r2SCAN meta-GGA run on InGaZnO4 in a low-density amorphous state at 5.24 g/cm³, H atom (of a hydroxyl; nearest O at 0.972 and 2.24 Å; its O has Ga at 1.88 Å (which has 4 O), Zn at 2.17 Å (4 O)) at interstitial H (charge +1; as a hydroxyl; nearest metals Ga at 2.4 Å, Zn at 2.7 Å, Zn at 2.9 Å, Zn at 2.9 Å and Ga at 3.1 Å) (remark: such values missed their lab check, which had only other elements; a learned potential made the glass) finished: ²H quadrupole coupling constant C_Q = 0.279 MHz, electric-field-gradient (EFG) asymmetry η = 0.07
LAK on r2SCAN geometries run on amorphous In-Ga-Zn oxide (In:Ga:Zn = 4:1:1), H atom (neighbours Zn at 1.74 Å (which has 3 O), In at 2.32 Å (5 O), In at 2.37 Å (5 O); nearest O at 2.50 and 2.64 Å) at interstitial H (charge -1; as H on metal; nearest metals Zn at 1.7 Å, In at 2.3 Å, In at 2.4 Å, In at 2.5 Å and In at 3.0 Å) (remark: such values missed their lab check, which had only other elements; a learned potential made the glass; usually not the lowest form at this charge; includes a lasting rearrangement of the glass) finished: ²H quadrupole coupling constant C_Q = 0.032 MHz, electric-field-gradient (EFG) asymmetry η = 0.15
LAK on r2SCAN geometries run on amorphous indium zinc oxide with an atomic In:Zn ratio of 1:3, H atom (neighbours Zn at 1.72 Å (which has 3 O), Zn at 1.83 Å (4 O); nearest O at 2.46 and 2.48 Å) at interstitial H (charge -1; as H on metal; nearest metals Zn at 1.7 Å, Zn at 1.8 Å, Zn at 2.5 Å, Zn at 2.6 Å and Zn at 3.0 Å) (remark: such values missed their lab check, which had only other elements; a learned potential made the glass; usually not the lowest form at this charge; includes a lasting rearrangement of the glass; the sign means little, as η is near 1) finished: ²H quadrupole coupling constant C_Q = -0.027 MHz, electric-field-gradient (EFG) asymmetry η = 0.89
LAK on r2SCAN geometries run on In2O3 (amorphous), H atom (neighbours In at 1.82 Å (which has 4 O), In at 2.03 Å (5 O); nearest O at 2.37 and 2.47 Å) at interstitial H (charge -1; as H on metal; nearest metals In at 1.8 Å, In at 2.0 Å, In at 2.5 Å, In at 3.3 Å and In at 3.7 Å) (remark: such values missed their lab check, which had only other elements; a learned potential made the glass; usually not the lowest form at this charge) finished: ²H quadrupole coupling constant C_Q = 0.051 MHz, electric-field-gradient (EFG) asymmetry η = 0.49
HSE06 on r2SCAN geometries run on amorphous multicomponent oxide with In, Ga and Zn cations in a mole ratio of 1:3:2, H atom (neighbours Ga at 1.54 Å (which has 3 O); nearest O at 2.44 and 2.52 Å) at interstitial H (charge -1; as H on metal; nearest metals Ga at 1.5 Å, Zn at 2.5 Å, In at 2.5 Å, Ga at 3.0 Å and Zn at 3.4 Å) (remark: such values missed their lab check, which had only other elements; a learned potential made the glass; usually not the lowest form at this charge) finished: ²H quadrupole coupling constant C_Q = 0.082 MHz, electric-field-gradient (EFG) asymmetry η = 0.13
LAK on r2SCAN geometries run on amorphous indium zinc oxide with an atomic In:Zn ratio of 1:1, H atom (neighbours Zn at 1.67 Å (which has 3 O), In at 1.84 Å (4 O); nearest O at 2.73 and 2.84 Å) at interstitial H (charge -1; as H on metal; nearest metals Zn at 1.7 Å, In at 1.8 Å, In at 3.1 Å, Zn at 3.1 Å and In at 3.3 Å) (remark: such values missed their lab check, which had only other elements; a learned potential made the glass; usually not the lowest form at this charge; includes a lasting rearrangement of the glass) finished: ²H quadrupole coupling constant C_Q = 0.085 MHz, electric-field-gradient (EFG) asymmetry η = 0.14
HSE06 on r2SCAN geometries run on amorphous multicomponent oxide with In, Ga and Zn cations in a mole ratio of 2:3:1, H atom (neighbours Ga at 1.65 Å (which has 3 O), Ga at 1.75 Å (4 O); nearest O at 2.53 and 2.53 Å) at an O vacancy holding one H (charge -1; as H on metal; the missing O was bonded to 1 In and 2 Ga; nearest metals Ga at 1.6 Å, Ga at 2.2 Å, In at 2.5 Å, Ga at 2.7 Å and Ga at 3.5 Å) (remark: such values missed their lab check, which had only other elements; a learned potential made the glass; it may ionize in a larger cell; metals trap two of the electrons, and in HSE06 such forms are almost never as stable as charge +1) finished: ²H quadrupole coupling constant C_Q = 0.103 MHz, electric-field-gradient (EFG) asymmetry η = 0.05
HSE06 on r2SCAN geometries run on amorphous multicomponent oxide with In, Ga and Zn cations in a mole ratio of 1:1:2, H atom (of a hydroxyl; nearest O at 0.996 and 1.70 Å; its O has Zn at 1.95 Å (which has 4 O), Zn at 2.13 Å (4 O), In at 2.22 Å (6 O)) at interstitial H (charge -1; as a hydroxyl; nearest metals Zn at 2.3 Å, Zn at 2.4 Å, In at 2.5 Å, Ga at 2.6 Å and Ga at 2.8 Å) (remark: such values missed their lab check, which had only other elements; a learned potential made the glass; it may ionize in a larger cell; metals trap two of the electrons, and in HSE06 such forms are almost never as stable as charge +1) finished: ²H quadrupole coupling constant C_Q = 0.201 MHz, electric-field-gradient (EFG) asymmetry η = 0.06
HSE06 on r2SCAN geometries run on amorphous multicomponent oxide with In, Ga and Zn cations in a mole ratio of 2:1:2, H atom (neighbours Ga at 1.69 Å (which has 4 O), In at 1.94 Å (6 O); nearest O at 2.27 and 2.54 Å) at interstitial H (charge -1; as H on metal; nearest metals Ga at 1.7 Å, In at 1.9 Å, In at 3.0 Å, Ga at 3.0 Å and In at 3.2 Å) (remark: such values missed their lab check, which had only other elements; a learned potential made the glass; usually not the lowest form at this charge) finished: ²H quadrupole coupling constant C_Q = 0.051 MHz, electric-field-gradient (EFG) asymmetry η = 0.58
HSE06 on r2SCAN geometries run on amorphous multicomponent oxide with In, Ga and Zn cations in a mole ratio of 10:1:1, H atom (neighbours In at 1.76 Å (which has 4 O), In at 2.13 Å (5 O); nearest O at 2.84 and 2.86 Å) at interstitial H (charge -1; as H on metal; nearest metals In at 1.8 Å, In at 2.1 Å, Ga at 2.9 Å, In at 3.6 Å and In at 3.7 Å) (remark: such values missed their lab check, which had only other elements; a learned potential made the glass; usually not the lowest form at this charge) finished: ²H quadrupole coupling constant C_Q = 0.056 MHz, electric-field-gradient (EFG) asymmetry η = 0.36
r2SCAN meta-GGA run on amorphous multicomponent oxide with In, Ga and Zn cations in a mole ratio of 2:1:1, H atom (of a hydroxyl; nearest O at 0.993 and 1.77 Å; its O has Zn at 2.01 Å (which has 4 O), In at 2.29 Å (6 O), In at 2.40 Å (5 O)) at interstitial H (charge +1; as a hydroxyl; nearest metals Zn at 2.3 Å, Zn at 2.3 Å, In at 2.6 Å, Ga at 2.8 Å and In at 3.0 Å) (remark: such values missed their lab check, which had only other elements; a learned potential made the glass) finished: ²H quadrupole coupling constant C_Q = 0.214 MHz, electric-field-gradient (EFG) asymmetry η = 0.03
HSE06 on r2SCAN geometries run on amorphous indium gallium oxide with an atomic In:Ga ratio of 2:1, H atom (of a hydroxyl; nearest O at 0.995 and 1.63 Å; its O has In at 2.08 Å (which has 6 O), In at 2.18 Å (5 O)) at interstitial H (charge -1; as a hydroxyl; nearest metals In at 2.5 Å, Ga at 2.5 Å, In at 2.6 Å, In at 2.6 Å and In at 2.9 Å) (remark: such values missed their lab check, which had only other elements; a learned potential made the glass; it may ionize in a larger cell; metals trap two of the electrons, and in HSE06 such forms are almost never as stable as charge +1; includes a lasting rearrangement of the glass) finished: ²H quadrupole coupling constant C_Q = 0.196 MHz, electric-field-gradient (EFG) asymmetry η = 0.10
HSE06 on r2SCAN geometries run on amorphous multicomponent oxide with In, Ga and Zn cations in a mole ratio of 1:3:6, H atom (neighbours Zn at 1.56 Å (which has 3 O); nearest O at 2.62 and 2.67 Å) at interstitial H (charge -1; as H on metal; nearest metals Zn at 1.6 Å, Ga at 2.4 Å, Zn at 2.8 Å, Zn at 2.9 Å and Zn at 3.0 Å) (remark: such values missed their lab check, which had only other elements; a learned potential made the glass; usually not the lowest form at this charge) finished: ²H quadrupole coupling constant C_Q = 0.072 MHz, electric-field-gradient (EFG) asymmetry η = 0.02
r2SCAN meta-GGA run on amorphous multicomponent oxide with In, Ga and Zn cations in a mole ratio of 4:2:3, H atom (of a hydroxyl; nearest O at 0.972 and 2.64 Å; its O has In at 2.20 Å (which has 5 O), In at 2.25 Å (5 O)) at an O vacancy holding two H (charge +2; as one H on metal and a hydroxyl; the missing O was bonded to 4 In; nearest metals In at 2.1 Å, In at 2.3 Å, In at 2.6 Å, In at 2.6 Å and In at 3.3 Å) (remark: such values missed their lab check, which had only other elements; a learned potential made the glass) finished: ²H quadrupole coupling constant C_Q = 0.286 MHz, electric-field-gradient (EFG) asymmetry η = 0.04
r2SCAN meta-GGA run on amorphous indium zinc oxide with an atomic In:Zn ratio of 1:5, H atom (neighbours Zn at 1.72 Å (which has 3 O), Zn at 1.91 Å (4 O); nearest O at 2.48 and 2.59 Å) at interstitial H (charge -1; as H on metal; nearest metals Zn at 1.7 Å, Zn at 1.9 Å, Zn at 2.3 Å, Zn at 2.6 Å and Zn at 3.1 Å) (remark: such values missed their lab check, which had only other elements; a learned potential made the glass; usually not the lowest form at this charge) finished: ²H quadrupole coupling constant C_Q = 0.048 MHz, electric-field-gradient (EFG) asymmetry η = 0.11
r2SCAN meta-GGA run on amorphous multicomponent oxide with In, Ga and Zn cations in a mole ratio of 1:2:1, H atom (neighbours Zn at 1.82 Å (which has 4 O), In at 1.90 Å (5 O); nearest O at 2.48 and 2.49 Å) at interstitial H (charge -1; as H on metal; nearest metals Zn at 1.8 Å, In at 1.9 Å, Zn at 2.8 Å, Ga at 3.0 Å and Zn at 3.2 Å) (remark: such values missed their lab check, which had only other elements; a learned potential made the glass; usually not the lowest form at this charge; includes a lasting rearrangement of the glass) finished: ²H quadrupole coupling constant C_Q = 0.031 MHz, electric-field-gradient (EFG) asymmetry η = 0.82
HSE06 on r2SCAN geometries run on amorphous multicomponent oxide with In, Ga and Zn cations in a mole ratio of 5:1:3, H atom (of a hydroxyl; nearest O at 0.984 and 1.91 Å; its O has In at 2.18 Å (which has 6 O), In at 2.19 Å (6 O), In at 2.27 Å (5 O)) at interstitial H (charge +1; as a hydroxyl; nearest metals In at 2.3 Å, In at 2.5 Å, In at 2.6 Å, Ga at 2.6 Å and In at 3.2 Å) (remark: such values missed their lab check, which had only other elements; a learned potential made the glass) finished: ²H quadrupole coupling constant C_Q = 0.242 MHz, electric-field-gradient (EFG) asymmetry η = 0.05
LAK on r2SCAN geometries run on amorphous gallium zinc oxide with an atomic Ga:Zn ratio of 1:5, H atom (of a hydroxyl; nearest O at 0.968 and 2.31 Å; its O has Zn at 2.02 Å (which has 4 O), Zn at 2.11 Å (5 O), Zn at 2.12 Å (4 O)) at interstitial H (charge +1; as a hydroxyl; nearest metals Zn at 2.3 Å, Zn at 2.4 Å, Zn at 2.5 Å, Zn at 2.7 Å and Zn at 2.7 Å) (remark: such values missed their lab check, which had only other elements; a learned potential made the glass; includes a lasting rearrangement of the glass) finished: ²H quadrupole coupling constant C_Q = 0.295 MHz, electric-field-gradient (EFG) asymmetry η = 0.02
LAK on r2SCAN geometries run on amorphous gallium zinc oxide with an atomic Ga:Zn ratio of 5:1, H atom (neighbours Ga at 1.52 Å (which has 3 O), Ga at 1.90 Å (3 O); nearest O at 2.17 and 2.59 Å) at an O vacancy holding one H (charge -1; as H on metal; the missing O was bonded to 3 Ga; nearest metals Ga at 1.5 Å, Ga at 1.7 Å, Ga at 2.1 Å, Ga at 3.2 Å and Ga at 3.4 Å) (remark: such values missed their lab check, which had only other elements; a learned potential made the glass; metals trap two of the electrons, and in HSE06 such forms are almost never as stable as charge +1) finished: ²H quadrupole coupling constant C_Q = 0.113 MHz, electric-field-gradient (EFG) asymmetry η = 0.05
HSE06 on r2SCAN geometries run on amorphous gallium zinc oxide with an atomic Ga:Zn ratio of 1:1, H atom (neighbours Ga at 1.57 Å (which has 3 O), Ga at 2.02 Å (4 O); nearest O at 2.21 and 2.50 Å) at an O vacancy holding one H (charge -1; as H on metal; the missing O was bonded to 3 Ga; nearest metals Ga at 1.8 Å, Ga at 1.9 Å, Ga at 2.3 Å, Zn at 3.1 Å and Zn at 3.2 Å) (remark: such values missed their lab check, which had only other elements; a learned potential made the glass; metals trap two of the electrons, and in HSE06 such forms are almost never as stable as charge +1) finished: ²H quadrupole coupling constant C_Q = 0.092 MHz, electric-field-gradient (EFG) asymmetry η = 0.12
HSE06 on r2SCAN geometries run on amorphous indium zinc oxide with an atomic In:Zn ratio of 5:1, H atom (of a hydroxyl; nearest O at 0.966 and 2.24 Å; its O has Zn at 2.03 Å (which has 5 O), In at 2.15 Å (5 O), In at 2.30 Å (6 O)) at an O vacancy holding two H (charge +2; as one H on metal and a hydroxyl; the missing O was bonded to 4 In and 1 Zn; nearest metals Zn at 2.0 Å, In at 2.3 Å, In at 2.6 Å, In at 2.7 Å and In at 2.8 Å) (remark: such values missed their lab check, which had only other elements; a learned potential made the glass) finished: ²H quadrupole coupling constant C_Q = 0.300 MHz, electric-field-gradient (EFG) asymmetry η = 0.01
LAK on r2SCAN geometries run on Ga2O3 (amorphous), H atom (neighbours Ga at 1.52 Å (which has 4 O); nearest O at 2.38 and 2.53 Å) at an O vacancy holding two H (charge 0; as two H on metals; the missing O was bonded to 3 Ga; nearest metals Ga at 1.8 Å, Ga at 1.8 Å, Ga at 2.5 Å, Ga at 3.1 Å and Ga at 3.5 Å) (remark: such values missed their lab check, which had only other elements; a learned potential made the glass) finished: ²H quadrupole coupling constant C_Q = 0.086 MHz, electric-field-gradient (EFG) asymmetry η = 0.06